{"compound": "one Mn atom on free-standing graphene with a divacancy rebuilt as three pentagons and three heptagons", "method": "RPBE on r2SCAN+rVV10 geometries", "remark": "the same calculation in r2SCAN+rVV10 missed its lab check; a lower path may be missing", "saddle-point energy for permeation relative to the free atom [eV]": 1.86, "energy change from an adatom on the pristine sheet to the transition state for crossing the sheet [eV]": 1.63}
{"compound": "Cu on Ni's site in amorphous Ni55W45", "system": "mean over sites", "method": "PBEsol on r2SCAN geometries", "remark": "not checked against measurements; a learned potential made the glass", "substitutional formation energy referenced to bulk Cu and bulk Ni [eV]": 0.56}
{"compound": "bare tungsten(110)", "system": "dimethylbis(methylcyclopentadienyl)hafnium adsorbed, 1.13 nm² supercell", "method": "transition-state theory on r2SCAN+rVV10", "remark": "crowded by its periodic images; the adsorbed molecule has a nearly broken bond", "Arrhenius activation energy E_a,des for desorption of the intact molecule, T = 250 °C [eV]": 3.01, "log10 of the prefactor of molecular desorption in s⁻¹ at 250 °C": 20.4, "log10 of the molecular desorption rate constant in s⁻¹ at 150 °C": -15.4, "log10 of the molecular desorption rate constant in s⁻¹ at 250 °C": -8.5, "log10 of the molecular desorption rate constant in s⁻¹ at 350 °C": -3.9, "log10 of the molecular desorption rate constant in s⁻¹ at 450 °C": -0.6}
{"compound": "hydrogen-covered Si(001)-(2×1) surface, apart from the reaction site, with one carbon atom in the nearest equivalent top-layer site that has no bond to the reaction site", "system": "reaction Si2H6(g) → SiH3* + SiH3* (dissociative adsorption) at the two atoms of one dimer (bare Si and bare Si), 2.36 nm² surface cell", "method": "r2SCAN+rVV10", "remark": "not checked against measurements", "energy of adsorption before reaction, with negative values for bound states [eV]": -0.43, "reaction energy from separated reactants to product [eV]": -2.64}
{"compound": "mixed H/Cl-terminated Si(110), made from the one-H-per-top-Si-atom surface by replacing 4.8 H per nm² with Cl", "system": "1.25 nm² surface cell", "method": "rev-vdW-DF2//r2SCAN+rVV10", "remark": "r2SCAN+rVV10 missed its lab check on level shifts", "change in the vacuum level from the unmodified surface, with potentials aligned deep in the slab [eV]": 0.78}
{"compound": "amorphous WO3 with 4.1 OH per nm² (a model of tungsten's native oxide)", "system": "reaction O-H* + MoCl5 → O-MoCl4* + HCl at a full inhibitor layer of (dimethylamino)trimethylsilane (bound by SiMe3(NMe2) + H* → SiC3H9* + C2H7N; 2.7 per nm²), 1.46 nm² cell, gas at 10 Pa", "method": "transition-state theory on optB88-vdW//r2SCAN+rVV10", "remark": "not checked against measurements; a product has no bond to the surface, and might desorb; a surface atom is drawn up, over an unknown barrier; from a constrained structure, not a true saddle; its electronic state is in doubt; may be too low, as electrons probably enter the slab's coarsely sampled conduction band; one patch of a glass that a learned potential made; the true top may be higher; with estimated vibrations", "log10 of the net rate per site in s⁻¹ at 250 °C, ignoring competing reactions": -18.0, "log10 of the net rate per site in s⁻¹ at 400 °C, ignoring competing reactions": -14.0, "log10 of the net rate per site in s⁻¹ at 550 °C, ignoring competing reactions": -11.5}
{"compound": "wet-etch step in which aqueous OH⁻ cleaves the SiC or SiCO model cluster Si(OH)3-CH2Si(OH)3 at the Si-C bond", "system": "3 extra explicit H2O, [etchant] = 1 M, associative pathway", "method": "ωB97M-V/SMD//B3LYP-D4", "remark": "this method missed its lab check", "G(reactant complex) − G(separated reactants) at 25 °C [kJ/mol]": -9.8, "Gibbs energy of activation for TS1 measured from the separated reactants (Si-O formation and H transfer, 25 °C) [kJ/mol]": 31.4, "Gibbs free energy of the intermediate (adduct) relative to the separated reactants at 25 °C [kJ/mol]": 15.7, "ΔG_TS2 relative to the free reactants (Si-C breaking with H transfer, T = 25 °C) [kJ/mol]": 87.9, "product-complex free energy at 25 °C, referenced to the free reactants [kJ/mol]": -100.3}
{"compound": "oxygen vacancy (V_O) in amorphous gallium zinc oxide with Ga:Zn = 1:2", "system": "E_F − E_CBM = 0, Δμ = 0 with respect to ½O2", "method": "HISS", "remark": "a learned potential made the glass; not checked against measurements", "standard deviation among samples of the sum E_f(most stable site) + long-range E_m, charge +2 [eV]": 0.22}